{"compound": "BaSrZrMnO6", "space_group": "No. 216", "system": "parallel spin alignment", "method": "HSE06", "calculated E_gap [eV]": 3.30}
{"compound": "Ti2WMoC4", "space_group": "No. 12", "method": "PET-OMat-S (machine-learned potential)", "average volume per atom [Å³ per atom]": 10.3}
{"compound": "PdTe2Br6", "space_group": "No. 2", "system": "under an applied pressure of 8 GPa", "method": "rVV10", "average volume per atom [Å³ per atom]": 25.5}
{"compound": "Mn4Fe3Al", "space_group": "No. 71", "method": "r²SCAN", "remark": "doubtful: it relaxed to a cell whose proportions differ from the given one's by over 8%", "average volume per atom [Å³ per atom]": 13.5}
{"compound": "Ti2S3", "space_group": "No. 167", "system": "at the lattice parameters of V2S3", "method": "LDA", "density of electronic states g(E) within roughly 0.2 eV on either side of the Fermi level [states/eV per atom]": 0.695}
{"compound": "Pb3SnS4", "space_group": "No. 15", "system": "uniaxial [001] strain of -1%", "method": "N12", "calculated E_gap [eV]": 0.27}
{"compound": "3R-CuInO2", "system": "strained +2.25% in shear between [0001] and [11-20]", "method": "r²SCAN", "effective mass of electrons [m_0]": 0.51}
{"compound": "PtNb2S6", "space_group": "P-1", "system": "C2/m order", "method": "rev-vdW-DF2", "average volume per atom [Å³ per atom]": 19.3}